Simulation summary

Crystal & Space group & Case & Functional & Remark & Result \\
\hline
BiSbTe3 & Cm & - & r2SCAN+rVV10 & - & electron effective mass 0.11 m₀ \\
SeP$_2$O$_6$F$_2$ & P$\bar{3}$, #147 & - & HSE06+D3 & - & theoretical E$_g$ 5.13 eV \\
Cd$_3$Hg$_2$S$_3$Se$_2$ & R3m, #160 & - & PET-OMat-S (machine-learned potential) & - & shear modulus (VRH average) 16.56 GPa; Young's modulus E in the Hill approximation 44.58 GPa; elastic modulus C$_{11}$ 75.64 GPa; elastic modulus C$_{12}$ 36.49 GPa; elastic modulus C$_{13}$ 32.20 GPa; elastic modulus C$_{33}$ 79.84 GPa \\
CsSiS3 & P-1 & +1.5% uniaxial strain along [100] & HSE06+BSE & - & binding energy E$_b$ of the lowest-energy direct exciton 0.859 eV; refractive index n at 589 nm with electron-hole interaction 2.345 \\
ruthenium germanide RuGe$_2$ & C2/m, #12 & -1% uniaxial strain parallel to [100] & PBEsol & - & lowest optical phonon frequency at Γ (imaginary shown as negative) 120.6 cm^-1 \\
TaMn$_4$Ru intermetallic & F$\bar{4}$3m, #216 & - & BEEF-vdW & - & mean atomic volume 12.5 Å^3/atom \\
Ti$_2$SnGeO$_8$ & Cmmm, #65 & - & GW (G₀W₀@r2SCAN) & - & theoretical E$_g$ 3.19 eV \\
ScNiGa$_5$ intermetallic & P4/mmm, #123 & - & PBEsol & - & electron-phonon resistivity at 300 K 13.6 μΩ·cm \\
magnesium cadmium nitride Mg$_2$CdN$_2$ & C2/m, #12 & - & r²SCAN & - & formation energy -0.44 eV atom⁻¹ \\
CaScLi$_2$Ga$_2$ intermetallic & P$\bar{3}$m1, #164 & biaxial ε$_∥$ = +4.5%, (0001) plane & PET-OMat-S (machine-learned potential) & - & lowest optical phonon frequency at Γ (imaginary shown as negative) 66.47 cm^-1 \\
Nb2V3Al & R-3m & -1.2% biaxial strain in the (11-20) plane & r²SCAN & - & relative change in the (11$\bar{2}$0) interplanar spacing 1.296 % \\
In4GaP3Sb2 & R3m & +1.6% biaxial strain in the (11-20) plane & PBEsol & - & theoretical E$_g$ 0.00 eV \\
CaH$_4$Se$_2$Br$_2$ & C2/m, #12 & - & HSE06 & without LO-TO splitting & highest Γ-point phonon frequency 2406 cm^-1 \\
potassium magnesium zinc fluoride K$_2$MgZnF$_6$ & Fm$\bar{3}$m, #225 & - & LDA & - & formation energy -3.15 eV atom⁻¹ \\
barium titanium oxide Ba$_3$Ti$_2$O$_7$ & I4/mmm, #139 & - & HSE06 & - & mean atomic volume 14.1 Å^3/atom \\
scandium zinc aluminum oxide ScZnAlO$_4$ & R3m, #160 & - & r²SCAN & - & formation energy -3.01 eV atom⁻¹ \\